Within DFT (r2SCAN), ordered Cd$_{0.875}$Hg$_{0.125}$S$_{0.875}$Se$_{0.125}$ (space group R3m) (uniaxial strain ε = +1% along [0001]) is found to have an energy relative to the unstrained structure of 0.451 meV/atom and a uniaxial stress (tension positive) of 0.666 GPa.
wurtzite CdSe (space group P63mc) (+4.5% shear strain between [11-20] and [0001]) was studied in CHGNet 0.3.0 (machine-learned potential), where its energy relative to the unstrained structure equals 1.368 meV/atom and its σ$_{shear}$ equals 0.272 GPa.
Within MACE-MPA-0 (machine-learned potential), InTe$_2$ (space group P$\bar{3}$m1) ((10$\bar{1}$0)-plane biaxial strain: +1%, cell clamped out of plane) is found to have an energy relative to the unstrained structure of 1.518 meV/atom and an average in-plane stress (tensile positive) of 0.772 GPa.
Within EAM (force field), Al$_9$Cu$_2$ (space group P2$_1$/c) (applied [010]–[100] shear of +6.75%) is found to have an energy relative to the unstrained structure of 3.752 meV/atom and a σ$_{shear}$ of 1.181 GPa.
C$_{17}$H$_{15}$NO$_4$ (space group P1) (-1% isotropic strain within the (001) plane) was studied in rVV10, where its energy relative to the unstrained structure equals 0.042 meV/atom and its average in-plane stress (tensile positive) equals -0.124 GPa.
Cu$_2$Ni$_3$Co$_3$ (space group Pmn2$_1$) (applied [010]–[100] shear of +2.25%) was studied in MACE-MPA-0 (machine-learned potential), where its energy relative to the unstrained structure equals 1.153 meV/atom and its σ$_{shear}$ equals 1.468 GPa.
rhombohedral BiBaO$_3$ (space group R$\bar{3}$) (applied [0001]–[11$\bar{2}$0] shear of +3.6%) was studied in DFT (PBEsol) (remark: doubtful: the cells may differ in a second way, such as a distortion that only some of them made, so their differences needn't come from the stated change), where its energy relative to the unstrained structure equals 1.050 meV/atom.
Within PET-OMAD-S (machine-learned potential), Lu$_2$C$_2$N$_4$O (space group C2/c) (-0.5% isotropic strain within the (001) plane) is found to have an energy relative to the unstrained structure of 0.303 meV/atom and an average in-plane stress (tensile positive) of -0.888 GPa.
Al$_4$CuCo$_3$ (space group P2/m) (+3.6% strain along the [001] axis, no transverse cell relaxation) was studied in PET-OMat-S (machine-learned potential), where its energy relative to the unstrained structure equals 12.32 meV/atom and its uniaxial stress (tension positive) equals 8.556 GPa.
NpNi2Ge2 (space group P4/mmm) (+1.5% uniaxial strain along [001], other dimensions held) was studied in DFT (PBEsol) (remark: doubtful: the reference from which the result counts may be unsound), where its energy relative to the unstrained structure equals 1.018 meV/atom.
β-Cu$_2$BaS$_2$ (applied [001]–[100] shear of +5.4%) was studied in DFT-LDA, where its energy relative to the unstrained structure equals 5.614 meV/atom and its σ$_{shear}$ equals 1.873 GPa.
Within rigid-ion Morse (force field), GeO$_2$ (space group C2/m) (uniaxial strain ε = -0.5% along [001]) is found to have an energy relative to the unstrained structure of 0.030 meV/atom and a uniaxial stress (tension positive) of -0.088 GPa.
Within PET-OMAD-S (machine-learned potential), Ti6NbAl5 (space group P2/m) (+4.5% shear strain between [100] and [010]) is found to have an energy relative to the unstrained structure of 7.962 meV/atom and a σ$_{shear}$ of 3.507 GPa.
Within MEAM (force field), L10 CoPt (space group P4/mmm) (+3% biaxial strain in the (001) plane) is found to have an energy relative to the unstrained structure of 20.72 meV/atom and an average in-plane stress (tensile positive) of 7.909 GPa.
BaAg2GeSSe3 (space group Cm) (-2.25% uniaxial strain along [100]) was studied in SevenNet-0 (machine-learned potential), where its energy relative to the unstrained structure equals 0.719 meV/atom and its uniaxial stress (tension positive) equals -0.395 GPa.
Within MACE-MPA-0 (machine-learned potential), pre-perovskite TiPbO$_3$ (space group I4/m) (uniaxial strain ε = -3.6% along [001]) is found to have an energy relative to the unstrained structure of 7.719 meV/atom and a uniaxial stress (tension positive) of -4.311 GPa.
Within PET-MAD-S 1.6 (machine-learned potential), chalcopyrite AlCuS$_2$ (-0.5% isotropic strain within the (001) plane) is found to have an energy relative to the unstrained structure of 0.256 meV/atom and an average in-plane stress (tensile positive) of -0.436 GPa.
Au$_2$Mg$_2$Ca$_3$P$_4$ (space group P$\bar{3}$m1) (applied [0001]–[1$\bar{1}$00] shear of +3.6%) was studied in GAM, where its energy relative to the unstrained structure equals 2.466 meV/atom and its σ$_{shear}$ equals 1.033 GPa.
Within DFT (PBEsol), scheelite VScO$_4$ (-1% isotropic strain within the (001) plane) is found to have an energy relative to the unstrained structure of 2.380 meV/atom and an average in-plane stress (tensile positive) of -3.589 GPa.
Within MACE-MPA-0 (machine-learned potential), Al$_2$CdO$_4$ (space group Imma) (+1.5% isotropic strain within the (001) plane) is found to have an energy relative to the unstrained structure of 3.581 meV/atom and an average in-plane stress (tensile positive) of 3.429 GPa.
Within DFT (r2SCAN), ordered In$_{0.75}$Ga$_{0.25}$As (space group Amm2) (+1.5% isotropic strain within the (001) plane) is found to have an energy relative to the unstrained structure of 3.989 meV/atom and an average in-plane stress (tensile positive) of 1.433 GPa.
Within r2SCAN+rVV10, SrGe$_2$I$_6$ (space group C2/m) (-2% isotropic strain within the (001) plane) is found to have an energy relative to the unstrained structure of 2.596 meV/atom and an average in-plane stress (tensile positive) of -0.501 GPa.
Mo$_8$Cu (space group I4/mmm) (uniaxial strain ε = +0.5% along [110]) was studied in EAM (force field), where its energy relative to the unstrained structure equals 0.332 meV/atom and its uniaxial stress (tension positive) equals 1.395 GPa.
Within DFT (PBEsol), HfSn3O8 (space group Cmmm) (-1.5% biaxial strain in the (100) plane) is found to have an energy relative to the unstrained structure of 9.598 meV/atom and an average in-plane stress (tensile positive) of -8.223 GPa.
Within PET-OMat-S (machine-learned potential), beta′-RuTa (uniaxial strain ε = -0.75% along [001]) is found to have an energy relative to the unstrained structure of 0.585 meV/atom and a uniaxial stress (tension positive) of -1.533 GPa.
Within PET-OMat-S (machine-learned potential), PbSnLa$_4$O$_{10}$ (space group P2/m) (uniaxial strain ε = +1.5% along [010]) is found to have an energy relative to the unstrained structure of 1.961 meV/atom and a uniaxial stress (tension positive) of 2.980 GPa.
Within PET-OMat-S (machine-learned potential), Mn$_8$Ge (space group I4/mmm) ((001)-plane biaxial strain: +1.6%, cell clamped out of plane) is found to have an energy relative to the unstrained structure of 3.266 meV/atom and an average in-plane stress (tensile positive) of 2.490 GPa.
Within DFT (PBEsol), HgAg$_2$SiSe$_3$Te (space group Cm) (-0.75% isotropic strain within the (010) plane) is found to have an energy relative to the unstrained structure of 0.685 meV/atom and an average in-plane stress (tensile positive) of -0.543 GPa.
Ga$_5$N$_4$Sb (space group R3m) (+0.5% isotropic strain within the (0001) plane) was studied in GFN1-xTB (tight binding), where its energy relative to the unstrained structure equals 0.455 meV/atom and its average in-plane stress (tensile positive) equals 0.931 GPa.
TiAuAl (space group P63/mmc) (-0.75% biaxial strain in the (10-10) plane) was studied in PET-OMat-S (machine-learned potential), where its energy relative to the unstrained structure equals 1.322 meV/atom and its average in-plane stress (tensile positive) equals -1.726 GPa.
Mo$_2$ZrO$_8$ (space group P$\bar{3}$m1) (+2% strain along the [11$\bar{2}$0] axis, no transverse cell relaxation) was studied in rev-vdW-DF2, where its energy relative to the unstrained structure equals 1.832 meV/atom and its uniaxial stress (tension positive) equals 2.237 GPa.
Sn$_3$AuBa (space group I4mm) (-3% isotropic strain within the (001) plane) was studied in MACE-MPA-0 (machine-learned potential), where its energy relative to the unstrained structure equals 7.469 meV/atom and its average in-plane stress (tensile positive) equals -1.376 GPa.